When AgLu2AuTe4 (P21) is calculated with the learned potential PET-MAD, at its own relaxed structure and not DFT's, the formation energy in a learned potential, at its own relaxed structures is -0.968 eV per atom and the energy above rivals in a learned potential, at its own relaxed structures is 46 meV per atom.